compound & case & functional & remark & result \\
\hline
Al(N(CH$_{3}$)$_{2}$)I2(ad) dissociation to Al(N(CH$_{3}$)$_{2}$)I(ad) + I(ad) over Al$_{3}$Ti(110) (Al termination) & - & harmonic transition-state theory on rev-vdW-DF2 & this method missed its lab check on barriers & decadic logarithm of the forward rate coefficient in s⁻¹ at 200 °C 11.7; decadic logarithm of the forward rate coefficient in s⁻¹ at 300 °C 11.8; decadic logarithm of the forward rate coefficient in s⁻¹ at 400 °C 11.9; log10 of the reverse rate constant in s⁻¹ at 300 °C, per site at unit coverages 11.7; log10 of the fraction of gas-phase collisions with the surface that lead to reaction at 300 °C 0.0 \\
surface reaction SiI$_{3}$_ads → SiI$_{2}$_ads + I_ads on C54-type TiSi$_{2}$(131) terminated by both Si and Ti atoms (axis convention a < b < c) & - & harmonic transition-state theory on r2SCAN+rVV10//rev-vdW-DF2 & the same calculation in rev-vdW-DF2 missed its lab check on barriers; the path may rise further; the barrier may be far too high, as the path may not begin at the reactant's lowest pose; only an estimate, as no saddle converged; further bonds break past the saddle & decadic logarithm of the forward rate coefficient in s⁻¹ at 200 °C 8.2; decadic logarithm of the forward rate coefficient in s⁻¹ at 300 °C 8.9; decadic logarithm of the forward rate coefficient in s⁻¹ at 400 °C 9.4; log10 of the reverse rate constant in s⁻¹ at 300 °C, per site at unit coverages 5.0 \\
the reaction Rh(EtCp)* → Rh(cyclo[C(CHCH3)CHCHCHCH])* + H* on Rh(111) precovered with 3.0 I per nm² & 1.01 nm² cell & harmonic transition-state theory on rev-vdW-DF2 & this method missed its lab check on clean surfaces' barriers & decadic logarithm of the forward rate coefficient in s⁻¹ at 200 °C 5.1; decadic logarithm of the forward rate coefficient in s⁻¹ at 300 °C 6.4; decadic logarithm of the forward rate coefficient in s⁻¹ at 400 °C 7.3; log10 of the reverse rate constant in s⁻¹ at 300 °C, per site at unit coverages 4.4 \\
reaction Ru(hfac)* → Ru(CF3C(O)CC(CF3)O)* + H* on Ru(0001) & hfac: hexafluoroacetylacetonate & harmonic transition-state theory on RPBE//rev-vdW-DF2 & - & decadic logarithm of the forward rate coefficient in s⁻¹ at 200 °C 11.3; decadic logarithm of the forward rate coefficient in s⁻¹ at 300 °C 11.6; decadic logarithm of the forward rate coefficient in s⁻¹ at 400 °C 11.9; log10 of the reverse rate constant in s⁻¹ at 300 °C, per site at unit coverages 7.6 \\
the reaction Mo(Cp)* → Mo(cyclo[CCHCHCHCH])* + H* on Si-terminated tetragonal MoSi2(112) & - & harmonic transition-state theory on r2SCAN+rVV10//rev-vdW-DF2 & the same calculation in rev-vdW-DF2 missed its lab check on barriers & decadic logarithm of the forward rate coefficient in s⁻¹ at 200 °C -9.4; decadic logarithm of the forward rate coefficient in s⁻¹ at 300 °C -5.5; decadic logarithm of the forward rate coefficient in s⁻¹ at 400 °C -2.8; log10 of the reverse rate constant in s⁻¹ at 300 °C, per site at unit coverages -5.0 \\
reaction of adsorbed RhCl(PF₃)₂ with adsorbed H to form adsorbed Rh(PF₃)₂ and HCl on silicon-terminated RhSi(011) (MnP-type structure with b < a < c) & - & harmonic transition-state theory on RPBE//rev-vdW-DF2 & - & log10 of the forward reaction rate per site in s⁻¹ at unit coverages and 200 °C 0.2; log10 of the forward reaction rate per site in s⁻¹ at unit coverages and 300 °C 2.5; log10 of the forward reaction rate per site in s⁻¹ at unit coverages and 400 °C 4.2; log10 of the reverse rate constant in s⁻¹ at 300 °C, per site at unit coverages 9.3 \\
the reaction Ta(N(CH3)2)4N* → Ta(N(CH3)2)4* + N* on N-terminated ε-TaN(10-11) & - & harmonic transition-state theory on r2SCAN+rVV10//rev-vdW-DF2 & the same calculation in rev-vdW-DF2 missed its lab check on barriers; the saddle has no imaginary mode on a rigid slab; the barrier may be too low, as DFT didn't follow the whole path & decadic logarithm of the forward rate coefficient in s⁻¹ at 200 °C -3.1; decadic logarithm of the forward rate coefficient in s⁻¹ at 300 °C -0.3; decadic logarithm of the forward rate coefficient in s⁻¹ at 400 °C 1.7; log10 of the reverse rate constant in s⁻¹ at 300 °C, per site at unit coverages 6.1 \\
CH$_{3}$C(O)CHCHCHCHCH* → CH$_{2}$C(O)CHCHCHCHCH* + H* on Mo(110) & - & harmonic transition-state theory on optB88-vdW//rev-vdW-DF2 & the same calculation in rev-vdW-DF2 missed its lab check on barriers & decadic logarithm of the forward rate coefficient in s⁻¹ at 200 °C 4.9; decadic logarithm of the forward rate coefficient in s⁻¹ at 300 °C 6.3; decadic logarithm of the forward rate coefficient in s⁻¹ at 400 °C 7.3; log10 of the reverse rate constant in s⁻¹ at 300 °C, per site at unit coverages 0.7 \\
NH$_{2}$* → NH* + H* on W(110) & - & harmonic transition-state theory on RPBE//rev-vdW-DF2 & - & decadic logarithm of the forward rate coefficient in s⁻¹ at 200 °C 8.2; decadic logarithm of the forward rate coefficient in s⁻¹ at 300 °C 9.1; decadic logarithm of the forward rate coefficient in s⁻¹ at 400 °C 9.7; log10 of the reverse rate constant in s⁻¹ at 300 °C, per site at unit coverages 0.1 \\
elementary step CH$_{3}$C(CH$_{2}$)NCH* + * → CH$_{3}$C(CH)NCH* + H* on CoSi$_{2}$(111) with Si termination & - & harmonic transition-state theory on optB88-vdW//rev-vdW-DF2 & the same calculation in rev-vdW-DF2 missed its lab check on barriers & decadic logarithm of the forward rate coefficient in s⁻¹ at 200 °C 8.6; decadic logarithm of the forward rate coefficient in s⁻¹ at 300 °C 9.3; decadic logarithm of the forward rate coefficient in s⁻¹ at 400 °C 9.8; log10 of the reverse rate constant in s⁻¹ at 300 °C, per site at unit coverages 8.1 \\
surface reaction CH$_{2}$CO(ads) + O(ads) → CHCO(ads) + OH(ads) on Pt(111) & - & harmonic transition-state theory on rev-vdW-DF2 & this method missed its lab check on barriers & log10 of the forward reaction rate per site in s⁻¹ at unit coverages and 200 °C 1.2; log10 of the forward reaction rate per site in s⁻¹ at unit coverages and 300 °C 3.3; log10 of the forward reaction rate per site in s⁻¹ at unit coverages and 400 °C 4.7; log10 of the reverse rate constant in s⁻¹ at 300 °C, per site at unit coverages 2.9 \\
reaction Al(N(CH3)2)(acac)* → Al(N(CH3)2)* + acac* on Al-terminated RuAl(100) & acac: acetylacetonate & harmonic transition-state theory on rev-vdW-DF2 & this method missed its lab check on barriers & decadic logarithm of the forward rate coefficient in s⁻¹ at 200 °C -4.2; decadic logarithm of the forward rate coefficient in s⁻¹ at 300 °C -1.0; decadic logarithm of the forward rate coefficient in s⁻¹ at 400 °C 1.2; log10 of the reverse rate constant in s⁻¹ at 300 °C, per site at unit coverages 10.4 \\
bond cleavage in Mo(NH)(PF$_{3}$)* yielding MoN(PF$_{3}$)* and H* on the Mo/N-terminated (001) facet of β-phase Mo$_{2}$N & - & harmonic transition-state theory on r2SCAN+rVV10//rev-vdW-DF2 & the same calculation in rev-vdW-DF2 missed its lab check on barriers; the barrier may be far too high, as the path may not begin at the reactant's lowest pose & decadic logarithm of the forward rate coefficient in s⁻¹ at 200 °C -2.3; decadic logarithm of the forward rate coefficient in s⁻¹ at 300 °C 0.5; decadic logarithm of the forward rate coefficient in s⁻¹ at 400 °C 2.5; log10 of the reverse rate constant in s⁻¹ at 300 °C, per site at unit coverages 2.3 \\
the reaction NiO(Cp)* → NiO* + (Cp)* on Ni(111) & - & harmonic transition-state theory on RPBE//rev-vdW-DF2 & - & decadic logarithm of the forward rate coefficient in s⁻¹ at 200 °C 6.5; decadic logarithm of the forward rate coefficient in s⁻¹ at 300 °C 7.6; decadic logarithm of the forward rate coefficient in s⁻¹ at 400 °C 8.4; log10 of the reverse rate constant in s⁻¹ at 300 °C, per site at unit coverages 9.5 \\
scission of chemisorbed CH$_{3}$CHCCCH$_{2}$ into adsorbed CH$_{3}$CCCCH$_{2}$ and adsorbed H on CsCl-type RuSi(110) with Ru/Si termination & - & harmonic transition-state theory on r2SCAN+rVV10//rev-vdW-DF2 & the same calculation in rev-vdW-DF2 missed its lab check on barriers & decadic logarithm of the forward rate coefficient in s⁻¹ at 200 °C 1.3; decadic logarithm of the forward rate coefficient in s⁻¹ at 300 °C 3.4; decadic logarithm of the forward rate coefficient in s⁻¹ at 400 °C 4.9; log10 of the reverse rate constant in s⁻¹ at 300 °C, per site at unit coverages 10.3; log10 of the fraction of gas-phase collisions with the surface that lead to reaction at 300 °C 0.0 \\
elementary step SiClI* + * → SiCl* + I* on NbSi$_{2}$(10$\bar{1}$2) with Si termination & - & harmonic transition-state theory on optB88-vdW//rev-vdW-DF2 & the same calculation in rev-vdW-DF2 missed its lab check on barriers; the saddle has no imaginary mode on a rigid slab; the surface itself rearranges & decadic logarithm of the forward rate coefficient in s⁻¹ at 200 °C 12.7; decadic logarithm of the forward rate coefficient in s⁻¹ at 300 °C 12.6; decadic logarithm of the forward rate coefficient in s⁻¹ at 400 °C 12.6; log10 of the reverse rate constant in s⁻¹ at 300 °C, per site at unit coverages 4.9 \\
decomposition of adsorbed Si$_{2}$H$_{6}$ to adsorbed SiH$_{3}$SiH$_{2}$ and adsorbed H on silicon-terminated HfSi(210) (indexed with b < c < a) & - & harmonic transition-state theory on optB88-vdW//rev-vdW-DF2 & the same calculation in rev-vdW-DF2 missed its lab check on barriers & decadic logarithm of the forward rate coefficient in s⁻¹ at 200 °C 11.2; decadic logarithm of the forward rate coefficient in s⁻¹ at 300 °C 11.6; decadic logarithm of the forward rate coefficient in s⁻¹ at 400 °C 11.9; log10 of the reverse rate constant in s⁻¹ at 300 °C, per site at unit coverages 8.4; log10 of the fraction of gas-phase collisions with the surface that lead to reaction at 300 °C 0.0 \\
Ti(HBr)(NH)Br$_{2}$* formation from Ti(NH$_{2}$)Br$_{3}$* on N/Ti-terminated TiN(100) & - & harmonic transition-state theory on rev-vdW-DF2 & this method missed its lab check on barriers & decadic logarithm of the forward rate coefficient in s⁻¹ at 200 °C -14.1; decadic logarithm of the forward rate coefficient in s⁻¹ at 300 °C -9.0; decadic logarithm of the forward rate coefficient in s⁻¹ at 400 °C -5.4; log10 k$_{b}$(300 °C) in s⁻¹, backward reaction 9.3 \\
AlH$_{2}$I* → AlH$_{2}$* + I* on Cu(111) & - & harmonic transition-state theory on r2SCAN+rVV10//rev-vdW-DF2 & the same calculation in rev-vdW-DF2 missed its lab check on barriers & decadic logarithm of the forward rate coefficient in s⁻¹ at 200 °C 12.4; decadic logarithm of the forward rate coefficient in s⁻¹ at 300 °C 12.4; decadic logarithm of the forward rate coefficient in s⁻¹ at 400 °C 12.5; log10 of the reverse rate constant in s⁻¹ at 300 °C, per site at unit coverages 12.2; log10 of the fraction of gas-phase collisions with the surface that lead to reaction at 300 °C 0.0 \\
scission of surface-bound CH$_{3}$CCCCH$_{3}$ into surface-bound CH$_{3}$CC and CH$_{3}$C on the Al/Ni termination of NiAl(110) & - & harmonic transition-state theory on rev-vdW-DF2 & this method missed its lab check on barriers & decadic logarithm of the forward rate coefficient in s⁻¹ at 200 °C -0.2; decadic logarithm of the forward rate coefficient in s⁻¹ at 300 °C 2.2; decadic logarithm of the forward rate coefficient in s⁻¹ at 400 °C 3.9; log10 of the reverse rate constant in s⁻¹ at 300 °C, per site at unit coverages 3.7 \\
elementary step CH$_{2}$NH$_{2}$* + * → CHNH$_{2}$* + H* on Mo$_{3}$Si(110) with Si termination & - & harmonic transition-state theory on RPBE//rev-vdW-DF2 & - & decadic logarithm of the forward rate coefficient in s⁻¹ at 200 °C 2.8; decadic logarithm of the forward rate coefficient in s⁻¹ at 300 °C 4.5; decadic logarithm of the forward rate coefficient in s⁻¹ at 400 °C 5.7; log10 of the reverse rate constant in s⁻¹ at 300 °C, per site at unit coverages 10.0 \\
adsorbed-state dissociation Al(CH$_{3}$CH(CH$_{2}$)CH$_{3}$)F$_{2}$* → AlF$_{2}$* + CH$_{3}$CH(CH$_{2}$)CH$_{3}$* on IrAl(110) terminated by both Al and Ir & - & harmonic transition-state theory on rev-vdW-DF2 & this method missed its lab check on barriers; an earlier saddle may be higher; no saddle was found on the path & decadic logarithm of the forward rate coefficient in s⁻¹ at 200 °C 10.2; decadic logarithm of the forward rate coefficient in s⁻¹ at 300 °C 10.8; decadic logarithm of the forward rate coefficient in s⁻¹ at 400 °C 11.2; log10 of the reverse rate constant in s⁻¹ at 300 °C, per site at unit coverages 8.5; log10 of the fraction of gas-phase collisions with the surface that lead to reaction at 300 °C 0.0 \\
elementary step AlCl₂I* → AlCl₂* + I* on the Al-terminated (110) surface of γ-TiAl & - & harmonic transition-state theory on optB88-vdW//rev-vdW-DF2 & the same calculation in rev-vdW-DF2 missed its lab check on barriers; the saddle is mainly another motion than the bond's breaking & decadic logarithm of the forward rate coefficient in s⁻¹ at 200 °C 11.5; decadic logarithm of the forward rate coefficient in s⁻¹ at 300 °C 11.6; decadic logarithm of the forward rate coefficient in s⁻¹ at 400 °C 11.8; log10 of the reverse rate constant in s⁻¹ at 300 °C, per site at unit coverages 11.3; log10 of the fraction of gas-phase collisions with the surface that lead to reaction at 300 °C 0.0 \\